hexagonal intermetallic CeCu₃Al₆ (P6̄m2) by DFT-PBE => energy of formation -0.28 eV per atom
orthorhombic Rb₂AgPS₄ (Ibam) by r²SCAN+rVV10 => energy of formation -0.81 eV per atom
tetragonal calcium platinum gold silicide CaPt₂AuSi (P4/nmm) by DFT-r2SCAN => energy of formation -0.83 eV per atom
W2FeNiB2 (Pmn21), no spin by DFT-r2SCAN => energy of formation -0.31 eV per atom